Calculated properties

When β-Si3N4 (P63/m) is calculated with PBE+D4 (remark: doubtful: it includes the strain energy of another functional's geometry), the relative energy vs. the P31c polymorph is -5.19 meV atom⁻¹.

When β-Sn3N4 (P63/m) is calculated with DFT-PBEsol, the relative energy vs. the P31c polymorph is -3.52 meV atom⁻¹.